Relaxed structures from a DFT study of an ordered monolayer of the phosphonic acid C18H39O3P (R-PO(OH)2 → RPO3H* + ½ H2, R = octadecyl) on bare Al(111)

They can include metastable forms, forms that only their symmetry keeps from distorting, and reference structures, such as a clean host or a free molecule. Many lattices were held, and may come from another functional. Learned potentials proposed many of the starting structures, and made any amorphous part.

A slab (12 Al, 18 C, 38 H, 3 O and 1 P atoms), relaxed in rev-vdW-DF2 with the first 6 atoms held:
72
Lattice="-4.2304 -2.4424 0 0 -4.8848 0 0 0 54" pbc="T T F"
Al -2.82 -3.257 1
Al 0 -3.257 1
Al -1.41 -0.814 1
Al -1.41 -4.071 3.303
Al -2.82 -1.628 3.303
Al 0 -1.628 3.303
Al -2.823 -4.929 5.705
Al -0.044 -4.865 5.728
Al -1.376 -2.428 5.708
Al -2.823 -3.252 7.893
Al -4.225 -5.686 8.283
Al -1.415 -0.837 8.261
O -1.252 -5.606 10.174
O -0.172 -3.279 10.274
H -3.32 -4.319 10.803
P -1.132 -4.285 10.934
O -2.607 -3.669 11.076
C -0.62 -4.578 12.636
H -3.828 -2.54 12.596
H -1.72 -1.553 12.736
H -0.575 -3.598 13.144
C -1.572 -5.536 13.359
H -2.569 -5.065 13.45
H -0.085 -1.551 14.651
C -1.073 -1.058 14.745
H -2.222 -2.888 14.847
H -0.9 -5.039 15.36
C -2.039 -1.991 15.47
H -3.023 -6.375 15.568
H -0.568 -2.924 16.755
H -2.704 -4.253 16.933
C -1.553 -2.425 16.851
H -1.375 -1.53 17.478
C -2.524 -3.361 17.564
H -3.508 -2.86 17.662
H -1.061 -4.306 18.849
C -2.045 -3.806 18.945
H -3.2 -5.633 19.018
H -1.867 -2.914 19.577
C -3.022 -4.742 19.652
H -4.005 -4.24 19.745
H -1.565 -5.69 20.941
C -2.548 -5.188 21.034
H -3.705 -7.013 21.106
C -3.526 -6.123 21.74
H -2.37 -4.296 21.666
H -0.278 -3.178 21.835
H -2.066 -2.186 23.025
C -3.05 -6.571 23.121
H -4.204 -3.514 23.198
H -2.872 -5.68 23.755
C -4.025 -2.623 23.83
H -0.778 -4.565 23.927
H -2.56 -3.567 25.114
C -3.544 -3.066 25.211
H -0.464 -2.455 25.306
H -3.364 -2.173 25.841
C -0.284 -1.558 25.931
H -1.267 -1.058 26.029
H -3.043 -4.937 27.212
C -4.023 -4.431 27.313
H -0.951 -3.813 27.446
H -3.832 -3.531 27.928
C -0.759 -2.908 28.055
H -1.74 -2.403 28.156
H -3.516 -6.281 29.33
C -0.258 -3.322 29.439
H -1.448 -5.14 29.622
H -0.052 -2.417 30.037
C -1.235 -4.221 30.192
H -2.196 -3.708 30.359
H -0.84 -4.519 31.176

A slab (12 Al, 18 C, 38 H, 3 O and 1 P atoms), relaxed in rev-vdW-DF2 with the first 6 atoms held:
72
Lattice="-4.2304 -2.4424 0 0 -4.8848 0 0 0 54" pbc="T T F"
Al -2.82 -3.257 1
Al 0 -3.257 1
Al -1.41 -0.814 1
Al -1.41 -4.071 3.303
Al -2.82 -1.628 3.303
Al 0 -1.628 3.303
Al -2.816 -4.927 5.706
Al -0.038 -4.861 5.747
Al -1.371 -2.42 5.695
Al -2.788 -3.273 7.892
Al -4.203 -5.701 8.264
Al -1.411 -0.846 8.279
O -4.15 -5.87 10.237
O -1.392 -5.53 10.202
H -3.449 -4.205 10.757
P -0.295 -4.75 10.931
O -3.25 -3.273 11.065
C -0.754 -4.386 12.634
H -1.689 -3.804 12.587
H -3.671 -5.126 12.861
H -0.979 -5.353 13.122
C -3.912 -6.054 13.407
H -2.975 -1.758 13.45
C -0.136 -3.252 14.823
H -1.115 -2.735 14.767
H -3.189 -3.889 14.955
H -0.315 -4.175 15.408
H -2.395 -5.314 15.633
C -3.373 -4.799 15.56
H -0.596 -1.449 16.881
C -3.84 -4.39 16.957
H -2.688 -2.564 17.05
H -4.008 -5.296 17.571
C -2.862 -3.463 17.673
H -1.878 -3.964 17.757
H -0.087 -0.093 18.978
H -2.183 -6.088 19.141
C -3.332 -3.033 19.062
H -3.502 -3.93 19.689
C -2.354 -2.099 19.769
H -1.369 -2.598 19.854
H -3.804 -6.046 21.074
H -1.666 -4.722 21.241
C -2.821 -1.663 21.158
H -2.995 -2.559 21.785
C -1.839 -5.619 21.866
H -0.856 -1.237 21.949
H -3.291 -4.686 23.171
C -2.307 -5.187 23.255
H -1.15 -3.361 23.337
H -2.48 -6.083 23.881
C -1.329 -4.255 23.965
H -0.346 -4.758 24.056
C -1.805 -3.819 25.349
H -2.788 -3.318 25.257
H -0.656 -1.988 25.446
H -1.984 -4.713 25.976
C -0.832 -2.887 26.067
H -4.079 -5.829 26.158
H -2.297 -1.96 27.36
C -1.316 -2.464 27.453
H -0.161 -0.638 27.581
H -1.501 -3.366 28.067
C -0.346 -1.544 28.189
H -3.595 -4.491 28.282
H -1.808 -5.5 29.479
C -0.836 -1.133 29.577
H -3.875 -6.644 29.752
H -1.036 -2.039 30.175
C -4.083 -2.679 30.322
H -3.121 -3.193 30.478
H -0.237 -4.826 31.31

A slab (12 Al, 18 C, 38 H, 3 O and 1 P atoms), relaxed in rev-vdW-DF2 with the first 6 atoms held:
72
Lattice="-4.2304 -2.4424 0 0 -4.8848 0 0 0 54" pbc="T T F"
Al -2.82 -3.257 1
Al 0 -3.257 1
Al -1.41 -0.814 1
Al -1.41 -4.071 3.303
Al -2.82 -1.628 3.303
Al 0 -1.628 3.303
Al -2.817 -4.931 5.746
Al -0.035 -4.864 5.713
Al -1.372 -2.421 5.699
Al -2.817 -3.224 7.899
Al -1.399 -5.675 8.292
Al -0.026 -3.241 8.262
O -4.085 -5.772 10.173
O -1.531 -5.55 10.289
H -4.006 -3.348 10.821
P -2.884 -5.225 10.946
O -3.087 -3.641 11.094
C -2.895 -5.825 12.644
H -2.727 -2.026 12.602
H -0.826 -3.369 12.722
H -2.031 -5.37 13.163
C -4.21 -5.491 13.357
H -0.077 -1.951 13.456
H -0.026 -4.797 14.632
C -0.094 -3.696 14.736
H -2.253 -3.618 14.82
H -3.46 -5.842 15.361
C -1.391 -3.331 15.453
H -1.451 -2.229 15.554
H -1.482 -5.075 16.734
C -1.538 -3.972 16.832
H -3.697 -3.883 16.901
H -0.678 -3.684 17.467
C -2.838 -3.594 17.537
H -2.893 -2.492 17.632
H -2.938 -5.332 18.824
C -2.991 -4.23 18.918
H -0.92 -1.692 18.985
H -2.131 -3.942 19.553
C -0.06 -1.404 19.621
H -0.113 -0.301 19.715
H -0.161 -3.141 20.908
C -0.214 -2.039 21.002
H -2.374 -1.941 21.073
H -3.584 -4.194 21.637
C -1.513 -1.657 21.709
H -1.564 -5.44 21.809
H -1.607 -3.402 22.985
C -1.663 -2.3 23.087
H -3.823 -2.209 23.168
H -0.801 -2.016 23.72
C -2.959 -1.926 23.8
H -3.013 -5.709 23.906
H -3.044 -3.676 25.071
C -3.1 -2.574 25.177
H -1.03 -4.93 25.275
H -2.234 -2.291 25.806
C -0.161 -4.645 25.901
H -0.216 -3.544 26.007
H -0.236 -1.511 27.17
C -0.289 -0.409 27.278
H -2.448 -5.209 27.405
H -3.646 -2.57 27.897
C -1.572 -4.923 28.019
H -1.627 -3.822 28.126
H -1.643 -1.787 29.284
C -1.683 -5.573 29.399
H -3.853 -5.453 29.576
H -0.797 -5.3 30.001
C -2.952 -5.181 30.15
H -2.989 -4.093 30.324
H -3.014 -5.679 31.131

A slab (12 Al, 18 C, 38 H, 3 O and 1 P atoms), relaxed in rev-vdW-DF2 with the first 6 atoms held:
72
Lattice="-4.2304 -2.4424 0 0 -4.8848 0 0 0 54" pbc="T T F"
Al -2.82 -3.257 1
Al 0 -3.257 1
Al -1.41 -0.814 1
Al -1.41 -4.071 3.303
Al -2.82 -1.628 3.303
Al 0 -1.628 3.303
Al -2.792 -4.859 5.706
Al -1.454 -2.419 5.697
Al -0.007 -0.045 5.752
Al -0.01 -3.214 7.894
Al -1.432 -5.669 8.265
Al -2.803 -3.237 8.292
O -1.315 -5.534 10.237
O -2.988 -3.316 10.216
H -3.114 -5.757 10.759
P -4.216 -2.755 10.936
O -4.018 -6.054 11.071
H -0.128 -1.989 12.593
C -0.082 -0.889 12.64
H -2.211 -5.478 12.865
H -3.363 -3.05 13.131
C -1.286 -5.223 13.409
H -1.241 -4.118 13.445
H -1.325 -2.01 14.777
C -1.369 -0.904 14.827
H -3.519 -5.669 14.965
H -0.479 -0.594 15.409
C -2.638 -5.375 15.567
H -2.679 -4.27 15.641
H -2.694 -2.202 16.887
C -2.756 -5.984 16.964
H -0.682 -3.459 17.061
H -1.886 -5.678 17.577
C -4.046 -5.601 17.683
H -4.106 -4.498 17.766
H -4.123 -2.44 18.99
C -4.183 -6.222 19.072
H -2.111 -3.692 19.146
H -3.321 -5.921 19.698
C -1.251 -3.397 19.777
H -1.308 -2.294 19.864
H -1.34 -5.125 21.075
C -1.401 -4.022 21.163
H -3.561 -3.938 21.226
H -0.544 -3.725 21.797
C -2.704 -3.646 21.863
H -2.763 -2.544 21.958
H -2.795 -5.385 23.147
C -2.856 -4.283 23.243
H -0.786 -1.758 23.31
H -1.999 -3.991 23.88
C -4.159 -3.912 23.948
H -4.219 -2.811 24.053
H 0 -3.221 25.214
C -0.074 -2.121 25.322
H -2.236 -2.069 25.398
H -3.45 -4.269 25.961
C -1.379 -1.775 26.034
H -1.453 -5.561 26.148
H -1.447 -3.537 27.288
C -1.51 -2.438 27.405
H -3.671 -2.367 27.52
H -0.642 -2.155 28.031
C -2.799 -2.083 28.141
H -2.862 -5.868 28.257
H -2.876 -3.842 29.394
C -2.915 -2.743 29.515
H -0.856 -5.074 29.689
H -2.031 -2.475 30.121
C -4.187 -7.238 30.263
H -4.227 -6.15 30.43
H -0.019 -0.403 31.246

A slab (28 Al, 36 C, 76 H, 6 O and 2 P atoms), relaxed in rev-vdW-DF2 with the first 14 atoms held:
148
Lattice="-9.8709 -2.4424 0 0 -4.8848 0 0 0 54" pbc="T T F"
Al -7.051 -5.699 1
Al -4.23 -5.699 1
Al -8.461 -3.257 1
Al -5.641 -3.257 1
Al -2.82 -3.257 1
Al 0 -3.257 1
Al -1.41 -0.814 1
Al -8.461 -6.513 3.303
Al -7.051 -4.071 3.303
Al -4.23 -4.071 3.303
Al -1.41 -4.071 3.303
Al -5.641 -1.628 3.303
Al -2.82 -1.628 3.303
Al 0 -1.628 3.303
Al -8.499 -4.91 5.578
Al -5.598 -4.859 5.603
Al -2.824 -4.927 5.65
Al -0.051 -4.868 5.601
Al -7.03 -2.473 5.568
Al -4.25 -2.427 5.67
Al -1.402 -2.426 5.671
Al -7.028 -5.72 7.788
Al -8.496 -3.28 7.809
Al -2.834 -3.333 7.921
Al -9.823 -5.764 8.131
Al -4.235 -5.725 8.223
Al -5.736 -3.282 8.302
Al -1.415 -0.881 8.355
O -9.609 -5.587 10.002
O -4.324 -5.898 10.109
O -5.89 -3.058 10.292
O -1.281 -1.121 10.388
H -6.403 -4.716 10.929
H -1.693 -4.378 11.011
P -0.683 -2.423 10.968
P -5.362 -1.761 10.952
O -6.577 -5.646 11.257
O -1.854 -3.449 11.357
H -8.554 -2.794 11.97
H -3.794 -2.819 12.338
H -3.586 -5.124 12.442
H -8.846 -5.329 12.463
C -9.666 -4.593 12.52
C -4.628 -2.128 12.545
C -9.091 -3.211 12.842
H -0.046 -0.072 13.073
C -4.119 -5.722 13.202
H -5.364 -2.657 13.174
H -0.461 -2.478 13.338
H -4.981 -5.11 13.53
H -7.273 -3.945 13.741
H -7.183 -6.286 13.906
C -8.148 -3.34 14.048
H -2.326 -1.692 14.041
H -2.194 -4.057 14.159
C -3.179 -1.076 14.38
C -7.669 -2.032 14.673
H -8.653 -3.938 14.833
H -8.541 -6.34 15.035
C -2.659 -4.652 14.969
H -3.687 -1.667 15.164
H -3.515 -4.048 15.332
H -5.828 -2.849 15.471
H -0.784 -0.531 15.727
H -5.718 -5.234 15.779
C -6.702 -2.274 15.837
H -0.713 -2.906 15.922
C -1.655 -4.845 16.103
C -6.212 -5.886 16.523
H -7.191 -2.928 16.586
C -1.171 -3.533 16.713
H -7.082 -5.31 16.894
H -2.107 -0.586 16.896
H -2.042 -2.957 17.083
H -4.393 -1.871 17.318
H -9.168 -6.74 17.477
H -4.231 -4.25 17.572
C -5.248 -6.153 17.682
H -9.101 -4.23 17.692
C -0.171 -3.729 17.851
C -4.723 -4.878 18.339
H -5.751 -1.896 18.443
C -9.562 -4.865 18.475
H -0.627 -4.362 18.634
H -5.577 -4.28 18.712
H -0.564 -1.851 18.846
H -2.892 -0.85 19.116
H -7.698 -5.648 19.243
H -2.731 -3.227 19.339
C -3.743 -5.131 19.485
H -7.613 -3.138 19.46
C -8.567 -5.072 19.615
C -3.215 -3.845 20.119
C -8.076 -3.771 20.242
H -4.232 -5.75 20.263
H -9.031 -5.702 20.397
H -4.068 -3.245 20.489
H -8.943 -3.193 20.619
H -1.372 -4.678 20.891
H -6.215 -4.57 21.001
H -1.229 -2.169 21.115
H -6.107 -2.063 21.234
C -2.228 -4.081 21.262
C -7.079 -3.99 21.378
C -1.711 -2.791 21.893
H -2.708 -4.703 22.042
C -6.576 -2.696 22.013
H -7.544 -4.622 22.158
H -2.568 -2.197 22.264
H -7.439 -2.114 22.392
H -9.738 -6.065 22.665
H -4.719 -3.51 22.768
H -9.599 -3.554 22.905
H -4.604 -5.89 23.04
C -0.725 -3.028 23.037
C -5.583 -2.932 23.149
C -0.206 -1.743 23.678
H -1.205 -3.655 23.813
C -5.078 -1.649 23.806
H -6.054 -3.573 23.918
H -1.06 -1.153 24.061
H -5.94 -5.955 24.193
H -8.228 -5.027 24.421
H -3.231 -2.49 24.552
H -8.087 -2.522 24.725
C -9.084 -4.441 24.812
H -3.087 -4.876 24.857
C -4.088 -1.908 24.941
C -8.561 -3.173 25.483
C -3.569 -5.525 25.614
H -9.56 -5.086 25.575
H -4.566 -2.554 25.702
H -9.411 -2.595 25.891
H -4.422 -4.94 26.01
H -6.705 -4.025 26.184
H -1.74 -1.521 26.35
H -6.581 -6.401 26.595
C -7.562 -3.464 26.603
H -1.547 -3.89 26.679
C -2.582 -0.924 26.746
H -8.033 -4.14 27.34
C -7.057 -2.208 27.308
C -2.043 -4.546 27.413
H -3.074 -1.562 27.502
H -7.888 -6.549 27.789
H -2.857 -3.963 27.875
H -6.318 -2.447 28.089
H -1.311 -4.783 28.202

A slab (28 Al, 36 C, 76 H, 6 O and 2 P atoms), relaxed in rev-vdW-DF2 with the first 14 atoms held:
148
Lattice="-9.8709 -2.4424 0 0 -4.8848 0 0 0 54" pbc="T T F"
Al -7.051 -5.699 1
Al -4.23 -5.699 1
Al -8.461 -3.257 1
Al -5.641 -3.257 1
Al -2.82 -3.257 1
Al 0 -3.257 1
Al -1.41 -0.814 1
Al -8.461 -6.513 3.303
Al -7.051 -4.071 3.303
Al -4.23 -4.071 3.303
Al -1.41 -4.071 3.303
Al -5.641 -1.628 3.303
Al -2.82 -1.628 3.303
Al 0 -1.628 3.303
Al -8.474 -4.872 5.566
Al -5.625 -4.864 5.58
Al -2.787 -4.861 5.647
Al -9.867 -2.493 5.612
Al -7.048 -2.481 5.636
Al -4.244 -2.471 5.636
Al -1.472 -2.42 5.637
Al -7.053 -5.649 7.798
Al -0.033 -3.299 7.813
Al -4.223 -5.672 7.891
Al -8.492 -3.306 8.2
Al -1.4 -0.853 8.222
Al -2.878 -3.294 8.286
Al -5.643 -3.223 8.259
O -5.82 -2.956 10.14
O -8.374 -3.29 10.152
O -2.799 -3.152 10.22
O -1.297 -1.061 10.237
H -8.305 -5.679 10.786
H -0.635 -4.31 10.753
P -7.149 -2.668 10.836
O -7.362 -5.959 10.913
P -1.683 -2.383 10.921
O -0.402 -3.373 11.035
H -5.495 -1.53 12.531
H -6.822 -4.223 12.613
C -6.986 -3.136 12.564
C -2.085 -2.015 12.641
H -2.93 -1.304 12.63
H -0.534 -0.526 12.885
H -7.952 -2.918 13.049
H -2.441 -2.954 13.106
C -5.841 -2.324 13.217
H -0.041 -2.161 13.345
H -4.966 -2.98 13.364
C -0.879 -1.442 13.399
H -4.897 -4.879 14.345
H -7.152 -5.953 14.389
C -6.236 -1.672 14.541
H -2.03 -5.3 14.922
C -1.166 -1.106 14.864
H -9.554 -6.874 14.97
C -5.126 -5.664 15.091
H -4.197 -1.372 15.193
H -6.503 -2.448 15.284
H -1.464 -2.023 15.413
H -8.955 -3.578 15.463
C -9.829 -2.9 15.54
H -4.205 -3.262 16.154
C -5.445 -5.009 16.434
H -6.4 -4.451 16.36
H -8.709 -5.706 16.945
H -3.374 -4.624 16.906
C -4.333 -4.07 16.899
C -0.173 -0.072 17.004
H -1.094 -4.348 17.09
H -5.613 -5.793 17.197
H -7.939 -2.317 17.482
C -8.869 -6.605 17.575
H -0.35 -0.981 17.613
H -3.371 -1.675 17.964
C -4.558 -3.458 18.28
H -5.527 -2.921 18.298
H -2.466 -3.038 18.622
C -3.435 -2.506 18.692
H -7.825 -4.392 18.847
C -9.045 -6.166 19.028
H -4.651 -4.267 19.03
H -0.132 -3.177 19.133
H -6.941 -5.815 19.402
C -7.902 -5.274 19.513
H -9.132 -7.056 19.682
H -2.424 -5.027 19.788
C -3.59 -1.94 20.103
H -4.562 -1.414 20.187
H -1.489 -1.514 20.387
C -2.46 -0.99 20.498
H -6.872 -2.999 20.713
H -3.64 -2.775 20.829
C -8.047 -4.799 20.958
H -9.017 -4.276 21.077
H -5.945 -4.393 21.274
C -6.915 -3.87 21.396
H -8.094 -5.675 21.635
H -1.421 -3.54 21.626
C -2.584 -5.344 21.925
H -3.556 -4.823 22.04
H -0.48 -4.917 22.203
C -1.452 -4.398 22.325
H -5.874 -1.573 22.567
H -2.618 -1.31 22.632
C -7.041 -3.377 22.837
H -8.012 -2.858 22.964
H -4.937 -2.959 23.128
C -5.908 -2.44 23.255
H -7.074 -4.245 23.524
H -0.413 -2.076 23.486
C -1.574 -3.885 23.759
H -2.548 -3.368 23.881
H -9.343 -5.901 24.054
C -0.446 -2.942 24.175
H -4.863 -5.019 24.428
H -1.607 -4.747 24.455
C -6.028 -1.942 24.695
H -6.999 -6.308 24.823
H -3.924 -1.524 24.98
C -4.894 -5.89 25.112
H -9.276 -3.083 25.372
H -6.061 -2.809 25.382
C -0.579 -2.446 25.615
H -1.549 -1.924 25.733
H -8.348 -4.477 25.93
C -9.319 -3.957 26.051
H -3.833 -3.599 26.302
H -0.624 -3.315 26.299
C -5.012 -5.4 26.556
H -5.979 -4.875 26.687
H -2.905 -5 26.843
C -3.871 -4.475 26.98
H -5.05 -1.387 27.237
H -8.254 -6.546 27.267
C -9.455 -3.471 27.495
H -0.554 -0.508 27.611
H -7.345 -3.064 27.87
C -8.317 -2.545 27.924
H -9.5 -4.345 28.171
H -2.759 -2.201 28.193
C -3.982 -3.994 28.427
H -4.942 -3.458 28.559
H -1.861 -3.619 28.775
C -2.825 -3.087 28.845
H -8.448 -2.188 28.957
H -4.031 -4.871 29.099
H -2.937 -2.735 29.882

A slab (28 Al, 36 C, 76 H, 6 O and 2 P atoms), relaxed in rev-vdW-DF2 with the first 14 atoms held:
148
Lattice="-9.8709 -2.4424 0 0 -4.8848 0 0 0 54" pbc="T T F"
Al -7.051 -5.699 1
Al -4.23 -5.699 1
Al -8.461 -3.257 1
Al -5.641 -3.257 1
Al -2.82 -3.257 1
Al 0 -3.257 1
Al -1.41 -0.814 1
Al -8.461 -6.513 3.303
Al -7.051 -4.071 3.303
Al -4.23 -4.071 3.303
Al -1.41 -4.071 3.303
Al -5.641 -1.628 3.303
Al -2.82 -1.628 3.303
Al 0 -1.628 3.303
Al -8.46 -4.899 5.567
Al -7.023 -2.454 5.588
Al -1.455 -2.421 5.606
Al -0.053 -0.018 5.582
Al -5.595 -4.859 5.667
Al -2.837 -4.887 5.676
Al -4.244 -2.434 5.657
Al -8.48 -3.296 7.81
Al -0.007 -3.287 7.843
Al -7.083 -5.728 7.889
Al -2.816 -3.266 8.063
Al -4.246 -5.765 8.172
Al -1.346 -0.853 8.25
Al -5.784 -3.25 8.272
O -4.293 -5.582 10.074
O -1.112 -0.792 10.092
O -5.612 -3.402 10.173
O -3.069 -3.372 10.193
H -8.487 -4.85 10.742
P -4.378 -4.171 10.677
H -2.284 -3.081 10.893
H -8.223 -3.13 11.048
P -0.621 -1.376 11.413
C -8.71 -4.035 11.457
O -1.275 -2.726 11.751
H -0.988 -4.259 12.275
C -4.281 -4.29 12.463
H -3.426 -4.97 12.627
H -3.488 -2.272 12.619
O -1.013 -0.346 12.561
H -7.266 -4.961 12.762
H -5.178 -4.834 12.804
C -8.182 -4.354 12.869
H -7.178 -2.467 13.094
C -4.052 -2.982 13.242
H -8.901 -4.993 13.418
H -5.017 -2.499 13.471
C -7.868 -3.101 13.685
H -8.789 -2.508 13.825
H -2.376 -3.871 14.251
C -3.249 -3.249 14.52
H -2.234 -1.348 14.482
H -6.33 -4.006 14.912
C -7.242 -3.393 15.047
H -6.295 -6.341 15.135
H -3.847 -3.865 15.22
C -2.736 -1.995 15.223
H -3.58 -1.408 15.634
H -7.934 -4.008 15.654
C -6.88 -2.117 15.806
H -0.923 -2.939 15.909
H -7.804 -6.439 16.045
C -1.747 -2.334 16.339
H -0.632 -0.475 16.32
H -5.173 -2.954 16.823
H -5.141 -5.296 17.005
H -2.239 -2.99 17.084
C -6.069 -2.358 17.077
C -1.152 -1.122 17.055
H -1.968 -0.507 17.481
H -9.231 -4.57 17.731
C -5.625 -5.949 17.756
H -6.651 -2.974 17.787
H -6.514 -5.391 18.11
C -0.185 -1.527 18.167
H -8.906 -7.018 18.288
H -3.796 -1.878 18.575
H -3.631 -4.274 18.734
H -0.708 -2.209 18.866
C -4.66 -1.278 18.921
C -9.46 -2.811 18.965
H -0.406 -4.647 19.402
C -4.155 -4.853 19.52
H -7.718 -3.904 19.634
H -5.152 -1.88 19.708
H -5.022 -4.233 19.818
C -8.536 -3.302 20.079
H -7.386 -6.361 20.31
H -2.379 -0.807 20.435
H -2.079 -3.217 20.48
C -3.224 -5.035 20.717
H -9.097 -4.005 20.727
C -7.927 -2.203 20.948
C -2.68 -3.718 21.265
H -8.735 -6.512 21.442
H -3.766 -5.569 21.523
H -6.148 -3.302 21.498
H -3.521 -3.031 21.478
C -6.975 -2.765 22.005
H -0.693 -2.071 22.246
H -5.866 -5.82 22.344
H -1.001 -4.592 22.306
C -1.828 -3.889 22.52
H -7.503 -3.534 22.603
C -6.385 -1.712 22.94
C -1.256 -2.579 23.054
H -2.436 -4.369 23.313
H -2.085 -1.894 23.316
H -4.602 -2.831 23.445
H -7.205 -6.068 23.467
H -9.358 -5.849 23.974
H -9.212 -3.304 24.022
C -5.421 -2.299 23.969
H -4.302 -5.363 24.307
C -0.339 -2.763 24.262
H -5.944 -3.074 24.564
C -9.685 -3.891 24.833
C -4.822 -1.252 24.907
H -0.879 -3.318 25.056
H -0.665 -0.838 25.189
H -5.64 -5.606 25.435
H -3.056 -2.395 25.408
H -7.816 -4.666 25.598
H -7.7 -2.165 25.778
C -3.857 -1.839 25.934
C -8.681 -4.08 25.968
H -2.691 -4.924 26.241
H -4.389 -2.589 26.549
C -8.178 -2.77 26.569
H -9.137 -4.694 26.767
H -9.04 -7.062 26.923
C -3.226 -5.678 26.853
H -1.481 -1.966 27.344
H -4.026 -5.123 27.383
H -6.327 -3.58 27.386
C -7.196 -2.986 27.719
C -2.265 -1.396 27.878
H -6.818 -2.032 28.12
H -1.073 -4.48 28.195
H -7.672 -3.536 28.548
H -2.81 -2.135 28.493
C -1.615 -5.237 28.785
H -2.375 -4.706 29.383
H -0.898 -0.809 29.485

A slab (28 Al, 36 C, 76 H, 6 O and 2 P atoms), relaxed in rev-vdW-DF2 with the first 14 atoms held:
148
Lattice="-9.8709 -2.4424 0 0 -4.8848 0 0 0 54" pbc="T T F"
Al -7.051 -5.699 1
Al -4.23 -5.699 1
Al -8.461 -3.257 1
Al -5.641 -3.257 1
Al -2.82 -3.257 1
Al 0 -3.257 1
Al -1.41 -0.814 1
Al -8.461 -6.513 3.303
Al -7.051 -4.071 3.303
Al -4.23 -4.071 3.303
Al -1.41 -4.071 3.303
Al -5.641 -1.628 3.303
Al -2.82 -1.628 3.303
Al 0 -1.628 3.303
Al -9.832 -7.299 5.611
Al -5.623 -4.862 5.619
Al -2.848 -4.919 5.59
Al -7.049 -2.482 5.623
Al -1.394 -2.466 5.578
Al -8.484 -4.868 5.651
Al -4.28 -2.413 5.655
Al -2.846 -3.326 7.822
Al -1.378 -0.838 7.827
Al -7.031 -5.737 7.854
Al -8.463 -3.28 8.165
Al -4.151 -5.729 8.258
Al -5.625 -3.331 8.315
Al -0.124 -3.282 8.291
O -3.967 -1.102 10.124
O -8.432 -3.448 10.181
O -5.521 -3.133 10.21
O -0.23 -2.968 10.265
H -8.017 -6.767 10.662
O -7.731 -5.834 10.943
P -8.9 -4.722 10.913
P -4.642 -2.159 11.014
H -2.854 -3.651 11.284
H -6.346 -5.934 11.72
C -3.436 -3.041 11.999
O -5.507 -1.425 12.129
H -2.118 -1.341 12.104
C -9.07 -4.289 12.649
H -3.994 -3.741 12.648
H -9.809 -3.473 12.71
H -7.255 -3.083 12.684
C -2.504 -2.116 12.793
H -1.634 -2.721 13.089
H -9.49 -5.162 13.179
H -7.044 -4.711 13.331
C -7.744 -3.859 13.294
H -3.969 -5.754 13.828
H -1.736 -4.637 13.945
C -3.059 -1.449 14.058
C -7.952 -3.327 14.712
H -8.719 -2.528 14.694
H -6.306 -1.935 14.691
C -2.001 -0.536 14.682
H -3.365 -2.226 14.785
H -1.071 -1.113 14.845
H -5.875 -3.534 15.303
C -6.672 -2.764 15.325
H -8.361 -4.131 15.359
H -1.13 -3.007 15.748
H -3.326 -4.19 15.89
C -2.379 -4.753 16.004
H -0.313 -4.375 16.503
C -1.269 -3.817 16.49
H -5.498 -5.495 16.626
H -7.77 -6.504 16.792
C -6.871 -2.267 16.756
H -2.576 -0.643 16.768
H -4.762 -2.1 17.224
C -5.678 -1.48 17.289
H -7.089 -3.124 17.425
H -0.294 -1.426 17.55
C -1.49 -3.202 17.872
H -2.454 -2.657 17.893
H -9.262 -5.237 18.202
C -0.357 -2.257 18.279
H -4.644 -4.102 18.515
H -1.585 -4.01 18.622
C -5.861 -5.874 18.724
H -6.818 -5.32 18.802
H -3.759 -5.516 19.095
C -4.721 -4.974 19.195
H -9.194 -2.337 19.365
H -5.959 -1.858 19.405
C -0.498 -1.687 19.691
H -1.466 -1.156 19.782
H -8.262 -3.71 19.966
C -9.231 -3.183 20.078
H -3.71 -2.677 20.372
H -0.545 -2.52 20.418
C -4.875 -4.481 20.632
H -5.847 -3.961 20.74
H -2.775 -4.062 20.94
C -3.747 -3.544 21.061
H -8.182 -5.728 21.198
H -4.92 -5.348 21.319
C -9.348 -2.645 21.505
H -0.447 -4.564 21.622
H -7.242 -2.22 21.779
C -8.213 -6.584 21.901
H -9.382 -3.494 22.215
H -2.723 -1.232 22.22
C -3.875 -3.044 22.498
H -4.849 -2.53 22.624
H -1.772 -2.612 22.773
C -2.746 -2.1 22.908
H -7.178 -4.252 23.049
H -3.903 -3.91 23.189
C -8.331 -6.065 23.334
H -9.305 -5.551 23.458
H -6.228 -5.629 23.614
C -7.203 -5.116 23.741
H -8.358 -6.924 24.033
H -1.705 -4.679 24.07
C -2.859 -1.605 24.349
H -3.833 -1.092 24.484
H -0.756 -1.177 24.62
C -1.728 -0.662 24.757
H -6.171 -2.799 24.923
H -2.881 -2.473 25.035
C -7.326 -4.615 25.18
H -8.3 -4.102 25.307
H -5.223 -4.184 25.468
C -6.197 -3.673 25.602
H -7.356 -5.482 25.868
H -0.657 -3.255 25.932
C -1.837 -5.052 26.199
H -2.803 -4.525 26.333
H -9.599 -7.099 26.468
C -0.692 -4.129 26.612
H -5.122 -1.375 26.811
H -1.873 -1.037 26.884
C -6.317 -3.189 27.048
H -7.286 -2.671 27.177
H -4.204 -2.777 27.4
C -5.176 -2.261 27.466
H -6.352 -4.064 27.724
H -9.426 -4.303 27.804
C -0.789 -3.642 28.058
H -1.744 -3.101 28.195
H -8.534 -5.723 28.389
C -9.494 -5.184 28.463
H -5.298 -1.907 28.502
H -0.838 -4.517 28.733
H -9.595 -4.824 29.498
